Simulation summary

NiAs-type AlP (space group P6₃/mmc, no. 194) ((0001) in-plane biaxial strain of -0.5%) was studied in GFN1-xTB (tight binding), where its energy relative to the unstrained structure equals 0.313 meV per atom and its average in-plane stress (σ_xx + σ_yy)/2 (tensile > 0) equals -0.624 GPa.
La₃Sc₃Tl₂C₂ (lanthanum scandium thallium carbide) (space group P4̄m2, no. 115) (+3% biaxial strain in (001), no Poisson relaxation) was studied in PET-OMat-S (machine-learned potential), where its energy relative to the unstrained structure equals 18.01 meV per atom and its average in-plane stress (σ_xx + σ_yy)/2 (tensile > 0) equals 3.783 GPa.
cubic SrTiO₃ (space group Pm3̄m, no. 221) ((111) in-plane biaxial strain of +1.5%) was studied in rigid-ion Morse (force field), where its energy relative to the unstrained structure equals 6.184 meV per atom and its average in-plane stress (σ_xx + σ_yy)/2 (tensile > 0) equals 5.331 GPa.
Within PET-OMAD-S (machine-learned potential), Au5Sn (space group R32) (-0.75% biaxial strain in the (0001) plane) is found to have an energy relative to the unstrained structure of 0.299 meV per atom and an average in-plane stress (σ_xx + σ_yy)/2 (tensile > 0) of -0.413 GPa.
Within GFN1-xTB (tight binding), body-centered cubic Nb ((001) in-plane biaxial strain of +1.5%) is found to have an energy relative to the unstrained structure of 3.834 meV per atom and an average in-plane stress (σ_xx + σ_yy)/2 (tensile > 0) of 1.971 GPa.
Ba₂RuNbO₆ (barium ruthenium niobium oxide) (space group P4/mmm, no. 123) ((110) in-plane biaxial strain of +1.6%) was studied in MACE-MPA-0 (machine-learned potential), where its energy relative to the unstrained structure equals 5.271 meV per atom and its average in-plane stress (σ_xx + σ_yy)/2 (tensile > 0) equals 3.731 GPa.
Ge₇Si (space group P3m1, no. 156) ((0001) in-plane biaxial strain of +3%) was studied in DFT (PBEsol), where its energy relative to the unstrained structure equals 19.67 meV per atom and its average in-plane stress (σ_xx + σ_yy)/2 (tensile > 0) equals 4.473 GPa.
InGa₃O₆ (indium gallium oxide) (space group Cm, no. 8) (uniaxial strain ε = -3% along [100]) was studied in PET-OMat-S+D3(BJ) (machine-learned potential), where its energy relative to the unstrained structure equals 4.470 meV per atom and its uniaxial stress (tension positive) equals -4.010 GPa.
Within GFN1-xTB (tight binding), Ga5AlN6 (space group R3) (-0.8% uniaxial strain along [0001]) is found to have an energy relative to the unstrained structure of 0.458 meV per atom and a uniaxial stress (tension positive) of -1.446 GPa.
Sc2YInO6 (space group R3) (+0.5% biaxial strain in the (0001) plane) was studied in r2SCAN meta-GGA, where its energy relative to the unstrained structure equals 0.576 meV per atom and its average in-plane stress (σ_xx + σ_yy)/2 (tensile > 0) equals 1.703 GPa.
Within PET-OMAD-S (machine-learned potential), Li₂TaNbO₆ (lithium tantalum niobium oxide) (space group R3, no. 146) (+3.6% biaxial strain in (0001), no Poisson relaxation) is found to have an energy relative to the unstrained structure of 19.29 meV per atom and an average in-plane stress (σ_xx + σ_yy)/2 (tensile > 0) of 7.241 GPa.
Within Tersoff (force field), wurtzite GaAs (space group P63mc) (+2.4% biaxial strain in the (0001) plane) is found to have an energy relative to the unstrained structure of 10.61 meV per atom and an average in-plane stress (σ_xx + σ_yy)/2 (tensile > 0) of 3.055 GPa.